Simulation summary

rev-vdW-DF2//r2SCAN+rVV10 run on amorphous SiO2 surface with an OH density of 4.1 nm⁻², etch step (*O)3Si(OH) + HCl(g) + H2O(g) → (*O)3SiCl + H2O(g) + H2O(g) (HCl replacing OH, with H2O as the proton's relay), at one SiO₄ unit with initial-state Si–O distances of 1.59, 1.61, 1.64 and 1.65 Å, lateral cell area 1.45 nm² (remark: r2SCAN+rVV10 missed its lab check on barriers; a higher saddle may lie on the way; one patch of a glass that a learned potential made; one site of one small amorphous model; the saddle covers only a later part of the step; the saddle covers only part of the step; the surface is metastable, as it has a lower form) finished: reverse barrier height referenced to the adsorbed products = 0.15 eV
rev-vdW-DF2//r2SCAN+rVV10 run on N2 adsorbed on amorphous Al2O3 with 7.2 F per nm², coverage 0.90 per nm², intact (remark: not checked against measurements; one small patch, and a learned potential made the glass; the surface is metastable, as it has a lower form) finished: adsorption energy, defined as E(adsorbate/surface) − E(surface) − E(free adsorbate) = -0.34 eV
r2SCAN meta-GGA run on bcc Nb Σ3[1-10](552)/(112) ATGB (remark: not checked against measurements) finished: work of separation W_sep to relaxed, clean crystal surfaces = 3.73 J/m², work of separation of the perfect crystal along the grain boundary planes = 4.97 J/m²
DFT-LDA run on polar orthorhombic (Pca21) Hf0.5Zr0.5O2 with La on 6.25% of the cation sites and compensating vacancies on 1.56% of the O sites, (001) film at -2% biaxial strain, one quasi-random Hf15Zr15La2O63 cell, uniform polarization reversal with oxygen crossing the cation planes, through Pbcm (remark: not checked against measurements) finished: activation barrier for ferroelectric switching = 129.5 meV per formula unit, relative energy of the reversed state (initial state = 0, dopants not redistributed) = 3.7 meV per formula unit, ½ΔP on switching, c-axis component = 65.5 μC/cm²
r2SCAN-D4/SMD//B3LYP-D4 with 12 explicit outer waters run on [Sr(H2O)9]²⁺(aq) + NH3(aq) ⇌ [Sr(NH3)(H2O)8]²⁺(aq) + H2O (remark: the same calculation in ωB97M-V/SMD missed its lab check; the method's mean absolute error on like measurements is 1.9 log units) finished: log stability constant (log₁₀ K) at 25 °C = 0.9
ωB97M-V/SMD//B3LYP-D4 run on the aqueous cleavage of the Ge-Ge bond of GeH2(GeH3)-GeH3 (a cluster model of germanium) by F⁻, 3 further explicit waters, etchant at 1 mol/L, direct path with no adduct (remark: this method missed its lab check; no saddle was found, so a constrained structure stands in for it) finished: G(TS1) − G(separated reactants) for Ge-F formation and Ge-Ge cleavage at 25 °C = 140.3 kJ mol⁻¹
B2GP-PLYP-D3(BJ)//ωB97X-D3(BJ) run on gas-phase dissociative ionization e⁻ + Hf(NH2)(NMe2)3 → Hf(NMe2)3 + NH2⁺ + 2 e⁻ (remark: not checked against measurements) finished: thermodynamic threshold (T = 0 K) = 15.71 eV
rev-vdW-DF2//r2SCAN+rVV10 run on CO2 adsorbed on the amorphous InGaZnO4 surface carrying 6.9 OH per square nanometre, coverage 0.86 per nm², reacted: CHO3 (with OH from the surface, on In and Zn) (remark: not checked against measurements; one small patch, and a learned potential made the glass; the surface is metastable, as it has a lower form; other products may be lower) finished: reaction energy for chemisorption from the gas, with reaction at the surface (negative = exothermic) = -0.72 eV